First-principles data

the 180° DW on (010) in o-ZrO₂ (Pca21) (with the tetragonal pattern kept and the polar layers shifted by half a cell, strained across the polar axis by +3% along a and 0% along b) was studied in r2SCAN+rVV10, where its mean bond length of Zr (inside a domain) equals 2.177 Å, its mean bond length of Zr (at the wall) equals 2.218 Å and its mean bond length of Zr (at the moving wall's transition state) equals 2.164 Å.